Computed values

- In2Cr3F8 [No. 2]: r²SCAN+U+rVV10 shifted to the HSE06 gap energy at which direct absorption first reaches 1 per micrometre 2.80 eV, calculated absorption threshold measured from the band-gap energy 0.10 eV, energy at which direct absorption first reaches 10 per micrometre 3.44 eV, direct absorption coefficient at 589 nm 0.00 per μm, limiting efficiency of a 0.5-micrometre-thick solar cell based on the direct absorption spectrum 6.2 %
- BaCaGaF7 [No. 13]: r²SCAN shifted to the HSE06 gap energy at which direct absorption first reaches 1 per micrometre 8.85 eV, calculated absorption threshold measured from the band-gap energy 0.32 eV, energy at which direct absorption first reaches 10 per micrometre 9.76 eV, direct absorption coefficient at 589 nm 0.00 per μm, limiting efficiency of a 0.5-micrometre-thick solar cell based on the direct absorption spectrum 0.0 %
- C16H15Br3S2 [No. 2]: r²SCAN+rVV10 shifted to the HSE06 gap energy at which direct absorption first reaches 1 per micrometre 3.41 eV, calculated absorption threshold measured from the band-gap energy 0.00 eV, energy at which direct absorption first reaches 10 per micrometre 3.45 eV, direct absorption coefficient at 589 nm 0.00 per μm, limiting efficiency of a 0.5-micrometre-thick solar cell based on the direct absorption spectrum 1.7 %
- C8H16Ag2N8Pt [P-1]: r²SCAN+rVV10 shifted to the HSE06 gap energy at which direct absorption first reaches 1 per micrometre 3.54 eV, calculated absorption threshold measured from the band-gap energy 0.04 eV, energy at which direct absorption first reaches 10 per micrometre 3.56 eV, direct absorption coefficient at 589 nm 0.00 per μm, limiting efficiency of a 0.5-micrometre-thick solar cell based on the direct absorption spectrum 1.1 %
- Na3MnIn3Cl8 [No. 166]: r²SCAN+U+rVV10 shifted to the HSE06 gap energy at which direct absorption first reaches 1 per micrometre 3.53 eV, calculated absorption threshold measured from the band-gap energy 0.45 eV, energy at which direct absorption first reaches 10 per micrometre 3.60 eV, direct absorption coefficient at 589 nm 0.00 per μm, limiting efficiency of a 0.5-micrometre-thick solar cell based on the direct absorption spectrum 1.1 %
- Ga2AlN3 [No. 44]: r²SCAN shifted to the HSE06 gap energy at which direct absorption first reaches 1 per micrometre 3.81 eV, calculated absorption threshold measured from the band-gap energy 0.04 eV, energy at which direct absorption first reaches 10 per micrometre 4.67 eV, direct absorption coefficient at 589 nm 0.00 per μm, limiting efficiency of a 0.5-micrometre-thick solar cell based on the direct absorption spectrum 0.3 %
- C3H7ClN6 [No. 12]: r²SCAN+rVV10 shifted to the HSE06 gap energy at which direct absorption first reaches 1 per micrometre 5.42 eV, calculated absorption threshold measured from the band-gap energy 0.10 eV, energy at which direct absorption first reaches 10 per micrometre 5.61 eV, direct absorption coefficient at 589 nm 0.00 per μm, limiting efficiency of a 0.5-micrometre-thick solar cell based on the direct absorption spectrum 0.0 %
- Fr2MnS2 [No. 72]: r²SCAN+rVV10 shifted to the HSE06 gap energy at which direct absorption first reaches 1 per micrometre 3.23 eV, calculated absorption threshold measured from the band-gap energy 0.29 eV, energy at which direct absorption first reaches 10 per micrometre 3.73 eV, direct absorption coefficient at 589 nm 0.00 per μm, limiting efficiency of a 0.5-micrometre-thick solar cell based on the direct absorption spectrum 2.3 %